{"compound": "AbA BcB-stacked WS2 bilayer at 0° twist", "system": "out-of-plane pressure of 1 GPa, stacking labeled bottom to top, anions in uppercase", "method": "rev-vdW-DF2", "remark": "not checked against measurements", "potential step (top vacuum minus bottom vacuum) [mV]": -76.9, "interlayer shear mode (SM) frequency for rigid layers [1/cm]": 20.6, "rigid-layer LBM frequency [1/cm]": 35.2, "energy spacing between the highest and second-highest valence bands at K [meV]": 87, "avg. ESP at upper-layer atoms minus avg. ESP at lower-layer atoms [mV]": -75.5}